PBEsol on rescaled r2SCAN geometries gives a freestanding (111) thin film (t = 0.66 nm) of cubic Rh (elemental rhodium) [Fm-3m] (3 atomic layers) (remark: this method missed its lab check on elements' work functions) a work function Φ of 5.19 eV. r2SCAN gives a freestanding (110) thin film (t = 1.09 nm) of cubic Ir (iridium) [Fm-3m] (8 atomic layers) (remark: this method missed its lab check on elements' work functions; magnetic here, unlike the bulk, perhaps spuriously) a work function Φ of 4.78 eV.